Simulation summary

According to DFT-PBEsol, monoclinic calcium lutetium cobalt germanide (CaLuCo2Ge2) (C2/m, No. 12) has a density of states within about 0.4 eV of the Fermi energy of 0.803 states/eV per atom and a maximum phonon frequency at Γ (simulation cell) of 246.4 cm⁻¹.
According to BLYP, orthorhombic Mo-Ru-Ni compound Mo2RuNi (Cmmm, No. 65) has a density of states within about 0.2 eV of the Fermi energy of 0.833 states/eV per atom, an average Fermi velocity of 4.000 10⁵ m/s and an E − E(P4/mmm) of 43.03 meV/atom.